| compound | symmetry | case | theory | remark | result |
|---|---|---|---|---|---|
| Ba3Zr2HfO9 | P-3m1 | - | revTPSS | doubtful | harmonic average of the effective mass of holes over crystal directions 1.221 mₑ |
| GaBP2 | R3m | (0001)-plane biaxial strain: +1.6% | PBEsol+D3(BJ) | - | harmonic average of the effective mass of holes over crystal directions 0.257 mₑ; ΔE vs. the undeformed cell 5.736 meV atom⁻¹; average in-plane stress (tensile positive) 3.643 GPa |